First-principles data

DFT-r2SCAN gives the point defect Zr_Al in Co2AlSi2 [No. 164] (1 in 9) a substitution energy E_sub of 1.07 eV.
DFT-HSE06 predicts that the point defect Ge_Si in a sheet of ScSiSe3 (1 in 8) has a substitution energy E_sub of 0.52 eV.
DFT-r2SCAN predicts that Hg substituting for Al (site 2 of 2) in ZnAl2Te4 [I-4] (1 in 10) has a substitution energy E_sub of 1.84 eV.
DFT-r2SCAN predicts that As substituting for P in AgZnPS4 [I-4] (1 in 5) has a substitution energy E_sub of 1.02 eV.
PET-OMat-S (machine-learned potential) predicts that the point defect Cl_Te (12-fold site) in keithconnite (Pd20Te7) (1 in 14) has a substitution energy E_sub of 1.41 eV.
DFT-HSE06 predicts that Lu substituting for Sn in Ta3Sn [Pm-3n] (1 in 8) has a substitution energy E_sub of 2.07 eV.
DFT-HSE06 gives the point defect Ga_Au (11-fold site) in Au2Zn3Sn2 [No. 194] (1 in 12) (remark: doubtful) a substitution energy E_sub of 0.94 eV.
MACE-MPA-0 (machine-learned potential) predicts that the point defect Ge_P (6-fold site) in Ca3Al2P4 [No. 15] (1 in 16) has a substitution energy E_sub of 1.89 eV.
DFT-HSE06 predicts that Ge substituting for Ga in AgZn2GaSe4 [Pm] (1 in 4) (remark: doubtful: it includes the strain energy of another functional's geometry) has a substitution energy E_sub of 1.78 eV.
DFT-PBEsol predicts that the point defect Pd_Cu in NbCuAl2 [No. 123] (1 in 8) has a substitution energy E_sub of -0.79 eV.
DFT-HSE06 gives As substituting for Si in Mo6GaSi [Pm-3] (1 in 4) a substitution energy E_sub of 0.85 eV.
DFT-HSE06 gives the point defect Hg_In in hexagonal InGaO3 (1 in 8) (remark: doubtful: it includes the strain energy of another functional's geometry) a substitution energy E_sub of 5.52 eV.
PET-OMat-S (machine-learned potential) predicts that Bi substituting for S in GeS2 [I-42d] (1 in 20) has a substitution energy E_sub of 1.41 eV.
DFT-HSE06 predicts that the point defect Ga_Sn in MgAg2SnSe4 [No. 82] (1 in 4) (remark: doubtful: it includes the strain energy of another functional's geometry) has a substitution energy E_sub of 0.45 eV.
DFT-PBEsol gives In substituting for Mn in MnCo2Ge [Fm-3m] (1 in 8) a substitution energy E_sub of 1.69 eV.
WC predicts that the point defect O_F (site 1 of 3) in SrMnF5 [No. 15] (1 in 20) (remark: not the ground state; doubtful: it includes the strain energy of another functional's geometry) has a substitution energy E_sub of 1.62 eV.